Calculated properties

Compound  Symmetry  System  Functional  Remark  Result
oxygen interstitial defect in a-In-Zn-O, In/Zn = 1/3  -  at a site where it rests at charge 0 as a peroxide ion, with O bonded to Zn at 1.99 Å, In at 2.20 Å, In at 2.52 Å, and O bonded to Zn at 1.95 Å, In at 2.14 Å  DFT-HSE06  a learned potential made the glass; not checked against measurements, and a related check on crystals missed; one site in one model  (0/2-) defect level above the top of the valence band 1.74 eV
baddeleyite-type HfO2  -  Bi-on-Hf substitution, total magnetic moment 0 μB for q = +1 and 1 μB for q = 0  DFT-r2SCAN  one charge is never the lowest (negative U); this method missed its lab check  (+/0) defect level above the top of the valence band 1.38 eV; donor ionization energy (+/0) 3.21 eV
adatom of W on the S face of free-standing Janus 2H-WSSe monolayer  -  -  rev-vdW-DF2  the same atoms are lower as another defect; such values missed their lab check  (+/0) defect level above the top of the valence band 0.33 eV; donor ionization energy (+/0) 1.42 eV; vacuum-referenced (+1/0) charge transition level -5.31 eV; acceptor ionization energy (0/-) 1.55 eV; (0/-) defect level below the bottom of the conduction band 0.19 eV; vacuum-referenced (0/-1) charge transition level -4.09 eV
single Co interstitial in borosilicate glass containing four B per 15 Si atoms  -  averaged over the lowest-energy site in each cell  DD-PBE0 on r2SCAN geometries  not checked against measurements; the glass is a bond-switching model; this method may prefer other sites  (+/0) defect level above the top of the valence band 7.20 eV; acceptor ionization energy (0/-) 7.79 eV
beta-Si3N4  P63/m  interstitial C, net spin 1 μB at charge -1 and 0 μB at charge -2, in a metastable form at charge -1  DFT-r2SCAN  this method missed its lab check  (-/2-) defect level above the top of the valence band 2.44 eV; (-/2-) defect level below the bottom of the conduction band 2.54 eV
3C-SiC  -  Zn-on-C substitution  G0W0 from r2SCAN + r2SCAN relaxation energies  an unsure finite-size correction; a charge may not be stable; not converged with the cell's size; not checked against measurements  (4+/3+) defect level above the top of the valence band 0.35 eV
ordered Sc0.125Al0.875N  Cm  W interstitial, atomically ordered alloy  r2SCAN with HSE06 band edges  a lower state may be missing; spin-orbit coupling matters here, and is left out; less sure for a partly filled d or f shell; an unsure finite-size correction; the host's gap may be too narrow  (3+/2+) defect level above the top of the valence band 2.20 eV; (3+/2+) defect level below the bottom of the conduction band 3.14 eV
C  Fd-3m  Y on C's site  r2SCAN with HSE06 band edges  not converged with the cell's size; less sure for a partly filled d or f shell; the host's gap may be too narrow; this method missed its lab check  (+/0) defect level above the top of the valence band 1.16 eV; donor ionization energy (+/0) 4.13 eV; acceptor ionization energy (0/-) 2.48 eV; (0/-) defect level below the bottom of the conduction band 2.81 eV
monoclinic ZrO2  P21/c  Rh-on-Zr substitution  G0W0 from r2SCAN + r2SCAN relaxation energies  less sure for a partly filled d or f shell; the host's gap may be too narrow; not converged with the cell's size; not checked against measurements  acceptor ionization energy (0/-) 2.00 eV; (-/3-) defect level above the top of the valence band 4.19 eV
paratellurite (TeO2)  -  P-on-Te substitution  DD-RSH-CAM  a charge may not be stable; the host's gap may be too wide; this method missed its lab check  (+/0) defect level above the top of the valence band 2.67 eV; donor ionization energy (+/0) 2.26 eV; acceptor ionization energy (0/-) 2.71 eV; (0/-) defect level below the bottom of the conduction band 2.22 eV
alpha-quartz SiO2  P3221  vacancy of O next to a vacancy of Si, net spin 1 μB at charge +1 and 0 μB at charge 0  DFT-HSE06  one charge is never the lowest (negative U)  (+/0) defect level above the top of the valence band 1.23 eV; donor ionization energy (+/0) 6.59 eV
wurtzite CdSe  -  Gd-on-Cd substitution  HSE06 + a hydrogenic model with r2SCAN's band mass  spin-orbit coupling matters here, and is left out; this method missed its lab check; 4f levels left out  (+/0) defect level above the top of the valence band 1.57 eV; donor ionization energy (+/0) 0.02 eV